Simulation summary

Within PBE+U, rutile VO2 (P42/mnm) (spins ferromagnetic) is found to have a density of states N(E) averaged over approximately EF ± 0.4 eV of 0.552 states/eV per atom, a DOS spin polarization near EF of 99.99 % and a largest single-site spin moment (m_max) of 1.196 μ_B.
Within r2SCAN, CsW3Cl9 (P-3) (-0.8% biaxial strain in the (0001) plane) (remark: doubtful: the average over energy may be far from the value at the Fermi level itself, and can even change the other way) is found to have a density of states N(E) averaged over approximately EF ± 0.4 eV of 0.360 states/eV per atom.
Within LDA, MgTi11Si8 (P4/m) (+1.6% biaxial strain in the (001) plane) is found to have a density of states N(E) averaged over approximately EF ± 0.4 eV of 0.745 states/eV per atom.
Within LDA, cubic LiW2O4 (Fd-3m) (under an applied pressure of 9 GPa) is found to have a density of states N(E) averaged over approximately EF ± 0.4 eV of 0.368 states/eV per atom.